According to r2SCAN on r2SCAN+rVV10 geometries, an O atom (in C10H10O3Y; bonded to 2 O) of the adsorbed product of the step O-Y(C5H5)2* + O3 → O-Y(C5H5)(C5H5O3)* (earlier: YCp3 binds at O-H and loses Cp as CpH) on α-cristobalite SiO2(101) slab with single (Q3) silanols at a coverage of 4.9 nm⁻² (θ = 0.61 nm⁻²) (remark: the product may have lower forms) has a ground-state Bader charge of O of -0.06 e.